Computed values

formula; case; method; remark; result
(0001) surface of β-Si3N4 bearing 6.0 chlorine atoms and 6.0 NH groups per square nanometer; reaction Ru(tmm)(CO)3 → Ru(tmm)(CO)2* + CO (Ru(tmm)(CO)3 = tricarbonyl(trimethylenemethane)ruthenium), surface cell area 1.50 nm²; rev-vdW-DF2//r²SCAN+rVV10; r2SCAN+rVV10 missed its lab check on barriers; "barrier height measured from the adsorbed state 1.84 eV; ΔETS (vs. separated reactants) 1.52 eV"
amorphous MoO3 with 4.1 OH per nm² (a model of molybdenum's native oxide); "reaction O-H* + MoCl5 → O-MoCl4* + HCl at a full inhibitor layer of bis(dimethylamino)dimethylsilane (bound by SiMe2(NMe2)2 + H* → SiC4H12N* + C2H7N; 2.0 per nm²), 1.46 nm² cell"; r²SCAN+rVV10; "not checked against measurements; a structure isn't fully relaxed; from a constrained structure, not a true saddle; its electronic state is in doubt; one patch of a glass that a learned potential made"; barrier height measured from the adsorbed state 0.57 eV
TiN(111), with a full layer of O in the places of the next N, and H on one O in three, carrying the product of O-H* + Ru(EtCp)2 → O-Ru(EtCp)* + EtCpH; reaction Ru(EtCp)* + H2 → RuH(EtCp)* + H* (with that H on an atom that held the fragment), surface cell area 0.93 nm²; optB88-vdW//r²SCAN+rVV10; "not checked against measurements; the precursor's own reaction is doubtful; the reference surface relaxed to a lower form"; "barrier height measured from the adsorbed state 0.60 eV; ΔETS (vs. separated reactants) 0.46 eV; reaction energy from the separated reactants to the adsorbed products 0.38 eV"
AlN(0001), with NH2 on three in four of the top Al atoms and NH3 on the rest, carrying the product of N-H* + RuCp2 → N-Ru(C5H5)* + CpH; reaction Ru(C5H5)* + H2 → RuH* + CpH, surface cell area 1.00 nm²; rev-vdW-DF2//r²SCAN+rVV10; "not checked against measurements; a structure isn't fully relaxed; an approximate top, which may be no true saddle; the polar slab has an unscreened field; the reference surface relaxed to a lower form; the saddle covers only part of the step"; "barrier height measured from the adsorbed state 1.66 eV; ΔETS (vs. separated reactants) 1.58 eV"
model Ru native oxide: disordered RuO2 overlayer on Ru(0001), 3.8 OH per nm²; reaction Ru(chd)(CO)3 → Ru(CO)3* + chd* (Ru(chd)(CO)3 = tricarbonyl(1,3-cyclohexadiene)ruthenium), surface cell area 1.57 nm²; RPBE//r²SCAN+rVV10; "r2SCAN+rVV10 missed its lab check on barriers; a lower, reacted state exists; its electronic state is in doubt; one patch of a glass that a learned potential made; the saddle may be that of another motion"; barrier height measured from the adsorbed state 2.68 eV
hydroxyl-covered (-111) face of monoclinic-phase HfO2 with 2.3 singly coordinated and 2.3 bridging OH species per nm²; "reaction Hf(NEtMe)4 → Hf(NEtMe)3* + NEtMe* (with further changes of bonds; Hf(NEtMe)4 = tetrakis(ethylmethylamido)hafnium), surface cell area 1.31 nm²"; ωB97M-V//r²SCAN+rVV10; "r2SCAN+rVV10 missed its lab check on barriers; crowded by its periodic images"; "barrier height measured from the adsorbed state 0.75 eV; ΔETS (vs. separated reactants) -2.02 eV"
clean c-TaN(100), distorted; "reaction C2H3O2* + H2 → AcOH + H* at a full inhibitor layer of acetic acid (bound by AcOH → C2H3O2* + ½ H2; 5.2 per nm²), surface cell area 1.54 nm²"; r²SCAN+rVV10; "this method missed its lab check on layers' densities and losses; a structure isn't fully relaxed; the ideal slab's distortion is peculiar to this cell; the top comes before the co-reactant splits"; "barrier height measured from the adsorbed state 1.23 eV; ΔETS (vs. separated reactants) 1.16 eV"
a-InGaZnO4 with an OH site density of 6.9 sites/nm²; "reaction O-H* + Ru(EtCp)2 → O-Ru(EtCp)* + EtCpH (Ru(EtCp)2 = bis(ethylcyclopentadienyl)ruthenium) at a full inhibitor layer of aniline (bound by aniline + OH* → C6H6N* + H2O; 4.3 per nm²), less one molecule per cell,, surface cell area 1.16 nm²"; rev-vdW-DF2//r²SCAN+rVV10; "not checked against measurements; a spectator ligand has slipped on or left its metal; crowded by its periodic images; from a constrained structure, not a true saddle; one patch of a glass that a learned potential made; the slab has a lower form"; barrier height measured from the adsorbed state 3.52 eV
hydroxylated wurtzite ZnO(0001), with 5.6 bridging OH per nm²; "reaction [C6H5N]H* + MoCl5 → [C6H5N]MoCl4* + HCl at a full inhibitor layer of aniline (bound by aniline + OH* → C6H6N* + H2O; 4.9 per nm²), 1.44 nm² cell"; rev-vdW-DF2//r²SCAN+rVV10; "not checked against measurements; from a constrained structure, not a true saddle; the adsorbed precursor is ionized, so this holds only at about one per cell; the polar slab has an unscreened field"; barrier height measured from the adsorbed state 4.45 eV
bare (111) face of copper; reaction Rh(acac)3 → Rh(acac)2* + acac* (Rh(acac)3 = tris(acetylacetonato)rhodium), surface cell area 1.48 nm²; rev-vdW-DF2//r²SCAN+rVV10; "r2SCAN+rVV10 missed its lab check on barriers; a lower, reacted state exists"; barrier height measured from the adsorbed state 0.98 eV
Co(0001), with a full layer of H in fcc hollows; "reaction Ru(EtCp)2 → C14H17Ru* + H* (by C-H scission; Ru(EtCp)2 = bis(ethylcyclopentadienyl)ruthenium), 0.84 nm² cell"; RPBE//r²SCAN+rVV10; "r2SCAN+rVV10 missed its lab check on barriers; crowded by its periodic images"; "barrier height measured from the adsorbed state 2.42 eV; ΔETS (vs. separated reactants) 2.75 eV"
Cu2O(100) with 5.6 bridging OH per nm² (a model of copper's native oxide), carrying the product of O-H* + CoCp2 → O-Co(C5H5)* + CpH; reaction Co(C5H5)* + H2 → CoH* + CpH, surface cell area 1.43 nm²; HSE06-D3(BJ)//r²SCAN+rVV10; "not checked against measurements; a bond of the adsorbed molecule is much longer than in the gas; a spin crossing wasn't calculated; the precursor's own reaction is doubtful"; barrier height measured from the adsorbed state 0.83 eV
(101) face of α-cristobalite (SiO2) bearing 4.9 NH2 groups per square nanometer; reaction N-H* + MoOCl4 → N-MoOCl3* + HCl, surface cell area 1.63 nm²; rev-vdW-DF2//r²SCAN+rVV10; "r2SCAN+rVV10 missed its lab check on barriers; the slab has a lower form; the surface is metastable, as it has a lower form"; "barrier height measured from the adsorbed state 0.70 eV; ΔETS (vs. separated reactants) -0.38 eV"
amorphous WO3 with 4.1 OH per nm² (a model of tungsten's native oxide), carrying the product of O-H* + RuCpEt(CO)2 → O-Ru(C5H5)(CO)2* + C2H6; reaction Ru(C5H5)(CO)2* + H2 → RuH(C5H5)(CO)2* + H* (with that H on an atom that held the fragment, and then RuC7H6O2 leaves to the gas), surface cell area 1.46 nm²; rev-vdW-DF2//r²SCAN+rVV10; "not checked against measurements; one patch of a glass that a learned potential made; the precursor's own reaction is doubtful"; "barrier height measured from the adsorbed state 1.16 eV; ΔETS (vs. separated reactants) 1.06 eV; reaction energy to the adsorbed products relative to the separated reactants (annealed surface) -0.18 eV; E(separated products) − E(separated reactants), with the surface annealed 0.59 eV; energy cost of desorbing the volatile by-product 0.77 eV"
bare (111) face of rhodium; "reaction Ru(EtCp)2 → C14H17Ru* + H* (by C-H scission; Ru(EtCp)2 = bis(ethylcyclopentadienyl)ruthenium) at a full inhibitor layer of (dimethylamino)trimethylsilane (bound by SiMe3(NMe2) → SiC5H14N* + ½ H2; 2.0 per nm²), surface cell area 0.99 nm²"; optB88-vdW//r²SCAN+rVV10; "not checked against measurements; crowded by its periodic images; its electronic state is in doubt; r2SCAN+rVV10's magnetism here may be an artefact"; barrier height measured from the adsorbed state 1.20 eV
Si(100)-(2×1), with one H on each dimer atom, carrying the product of Si-H* + Ru(tmm)(CO)3 → Si-Ru(CO)3(tmm·H)*; reaction Ru(CO)3(tmm·H)* + H2 → Ru(CO)2(tmm·H)(H2)* + CO, surface cell area 1.18 nm²; r²SCAN+rVV10; "not checked against measurements; from a constrained structure, not a true saddle; the precursor's own reaction is doubtful"; "barrier height measured from the adsorbed state 1.38 eV; ΔETS (vs. separated reactants) 1.34 eV"
pristine C54-TiSi2(001); "reaction C6H6N* + H2O → aniline + OH* at a full inhibitor layer of aniline (bound by aniline → C6H6N* + H*; 4.5 per nm²), surface cell area 1.57 nm²"; rev-vdW-DF2//r²SCAN+rVV10; "r2SCAN+rVV10 missed its lab check on layers' densities and losses; a higher saddle may lie on the way; a lower path may exist; the saddle may be that of another motion; the slab has a lower form"; "barrier height measured from the adsorbed state 0.83 eV; ΔETS (vs. separated reactants) 0.09 eV"
H/Ge(100)-(2×1) at one H per dimer atom; reaction PH2(tBu) → PH(tBu)* + H* (PH2(tBu) = (tert-butyl)phosphine), surface cell area 1.28 nm²; ωB97M-V//r²SCAN+rVV10; r2SCAN+rVV10 missed its lab check on barriers; "barrier height measured from the adsorbed state 1.38 eV; ΔETS (vs. separated reactants) 0.94 eV"
4H-SiC(0001):H (one Si–H bond per topmost Si); reaction Si-H* + HfCp(NMe2)3 → Si-Hf(C5H5)(NMe2)2* + HNMe2 (HfCp(NMe2)3 = (cyclopentadienyl)tris(dimethylamido)hafnium), surface cell area 0.98 nm²; ωB97M-V//r²SCAN+rVV10; "r2SCAN+rVV10 missed its lab check on barriers; from a constrained structure, not a true saddle; on the hexagonally stacked one of this polytype's two terraces"; "barrier height measured from the adsorbed state 1.78 eV; ΔETS (vs. separated reactants) 1.01 eV"
pristine Si–Co–Si trilayer-terminated CoSi2(111); "reaction [C4H9S]* + MoCl5 → Cl* + [C4H9S]MoCl4 at a full inhibitor layer of butanethiol (bound by BuSH → C4H9S* + H*; 3.6 per nm²), surface cell area 1.10 nm²"; r²SCAN+rVV10; "not checked against measurements; the adsorbed precursor is ionized, so this holds only at about one per cell"; barrier height measured from the adsorbed state 1.76 eV
wurtzite CoO(0001) with 5.7 bridging OH per nm² (a model of cobalt's native oxide); reaction O-H* + HfCp2Me2 → O-Hf(C5H5)Me2* + CpH (HfCp2Me2 = bis(cyclopentadienyl)dimethylhafnium), 1.40 nm² cell; optB88-vdW//r²SCAN+rVV10; "r2SCAN+rVV10 missed its lab check on barriers; a lower path may exist; this method nearly closes the oxide's gap"; "barrier height measured from the adsorbed state 1.00 eV; ΔETS (vs. separated reactants) 0.13 eV"
hydroxylated monoclinic ZrO2(-111), with 4.5 bridging OH per nm², carrying the product of Ru(C6H6)(chd) → Ru(C6H6)* + chd; reaction Ru(C6H6)* + H2 → Ru(H2)* + C6H6 (with the co-reactant's H-H bond parted), 1.33 nm² cell; r²SCAN+rVV10; "not checked against measurements; a lower path may exist"; "barrier height measured from the adsorbed state 0.71 eV; ΔETS (vs. separated reactants) 0.53 eV"
a-Al2O3 with an OH site density of 7.2 sites/nm²; reaction O-H* + Si3H8 → O-SiH(SiH3)2* + H2, surface cell area 1.11 nm²; ωB97M-V//r²SCAN+rVV10; "r2SCAN+rVV10 missed its lab check on barriers; a higher saddle may lie on the way; an unconfirmed saddle; includes a surface proton's move; one patch of a glass that a learned potential made; other bonds change too; the slab has a lower form"; barrier height measured from the adsorbed state 1.39 eV
Si0.5Ge0.5(100) whose mixed Si-Ge dimers bear OH on Si and H on Ge, on alternating sides of the row; reaction Ge-H* + MoOCl4 → Ge-MoOCl3* + HCl, surface cell area 1.22 nm²; rev-vdW-DF2//r²SCAN+rVV10; "r2SCAN+rVV10 missed its lab check on barriers; an electron probably moves on adsorption; one random arrangement of the alloy"; barrier height measured from the adsorbed state 0.92 eV
bare (110) face of NiAl; reaction HfCp(NMe2)3 → Hf(NMe2)3* + C5H5* (HfCp(NMe2)3 = (cyclopentadienyl)tris(dimethylamido)hafnium), surface cell area 0.92 nm²; rev-vdW-DF2//r²SCAN+rVV10; "r2SCAN+rVV10 missed its lab check on barriers; a lower path may exist; crowded by its periodic images"; "barrier height measured from the adsorbed state 1.95 eV; ΔETS (vs. separated reactants) 0.69 eV"
bare (100) face of TiC; reaction RuO4 → RuO2* + O* + O*, surface cell area 1.21 nm²; r²SCAN+rVV10; "this method missed its lab check on barriers; a structure isn't fully relaxed; the path was followed in a higher electronic state"; "barrier height measured from the adsorbed state 1.07 eV; ΔETS (vs. separated reactants) -3.34 eV; highest barrier measured from an on-path minimum 1.47 eV"
bare (110) face of molybdenum; reaction WCl5 → WCl4* + Cl*, surface cell area 1.12 nm²; r²SCAN+rVV10; "this method missed its lab check on barriers; a lower path may exist; a structure isn't fully relaxed"; "barrier height measured from the adsorbed state 0.02 eV; ΔETS (vs. separated reactants) -6.03 eV"